When Ca2Br3Cl (Pm) (+1.2% uniaxial strain along [001]) is calculated with DFT-PBEsol, the volume is 30.8 Å³/atom. We ran SevenNet-l3i5 (machine-learned potential) on Pt4PbBi2Sb (Pmm2) (-1.5% biaxial strain in the (001) plane) and found that its volume is 22.8 Å³/atom. When InGaAlN3 (P3m1) (at 6 GPa) is calculated with DFT-PBE, the volume is 12.3 Å³/atom. We ran DFT-PBEsol on HgZnSSe (R3m) (biaxial ε_∥ = -1.5%, (0001) plane) and found that its volume is 23.4 Å³/atom.